When an unsupported 8-cation-layer Hf$_{0.5}$Zr$_{0.5}$O$_2$ (110) slab cleaved from the monoclinic P21/c phase (alternating planes of hafnium and zirconium, uptake of 1 NH$_3$ per 38 Å² cell on each face) is calculated with one-shot HSE06 on r²SCAN+rVV10 orbitals and geometries (remark: not checked against measurements; the lowest empty level may be a vacuum state; sensitive to the arrangement of H; the k-mesh can miss a band edge), the electron affinity (EA) at the higher-vacuum-level face is 0.70 eV, the EA (lower-vacuum-level face) is 0.53 eV and the calculated band-gap energy (counting any surface states) is 4.87 eV.
We ran r²SCAN+rVV10 on a substrate-free HfO$_2$ film 5 cation layers thick, cut parallel to the (211) plane of the antipolar Pbca crystal (top and bottom surfaces each with 3 HF added per 89 Å², Miller indices of the 10.0 × 5.2 × 5.0 Å cell) (remark: not checked against measurements; sensitive to the arrangement of H; the k-mesh can miss a band edge) and found that its bulk-referenced electron affinity (average of the two surfaces) is 3.18 eV.